DFT results

With GGA-PBEsol, we obtain for Sn₃Ge₃N₈ (Imm2) a mean electron mass of 0.13 electron masses.

Calculations on α-SeBr (at 2 GPa) with GW (G0W0@PBE) yield a computed band gap of 1.32 eV.